DFT results

We ran r²SCAN ΔSCF on r²SCAN+rVV10 geometries on a surface Co atom (bonded to 9 Co, and to I of the adsorbate; 0.1 Å above the adsorbate-free surface's top heavy atom; one of 4 alike) beside intact adsorbed SiH2I2 on bare Co(0001) (coverage 1.19 per nm²) (remark: its lab check passed, but had no case like this; at best metastable, as a reacted form is lower; about the mean of a spin-split line) and found that its core-level Co 2p3/2 binding-energy shift (relative to the substrate's own line) is -0.14 eV, its initial-state part of the Co 2p3/2 shift (relative to the substrate's own line) is -0.20 eV and its final-state (screening) part of the Co 2p3/2 shift (relative to the substrate's own line) is 0.06 eV.